DFT results

Formula & Space group & Functional & Free-carrier plasma frequency [eV] & rms Fermi velocity ⟨v_F²⟩^(1/2) [×10⁵ m/s] & ρ$_{0}$ × λ [×10⁻¹⁶ Ω m²] & Plasma frequency along the direction where it is lowest [eV] & Largest principal plasma frequency [eV] & Best-axis ρλ [×10⁻¹⁶ Ω m²] \\
\hline
Ni$_{3}$Ir intermetallic & C2/m, #12 & r2SCAN & 5.42 & 3.62 & 7.08 & 3.78 & 6.50 & 5.17 \\
Ba$_{8}$Ag$_{2}$Au$_{3}$ intermetallic & Cmmm, #65 & r2SCAN & 2.14 & 2.84 & 32.2 & 2.09 & 2.18 & 31.9 \\
Sc4AgGa3 & P4/mmm & r2SCAN & 2.93 & 3.24 & 20.6 & 2.90 & 3.00 & 20.2 \\
Mg$_{4}$RhPtIn$_{2}$ intermetallic & P-6m2, #187 & r2SCAN & 5.56 & 7.04 & 12.0 & 4.31 & 6.09 & 10.3 \\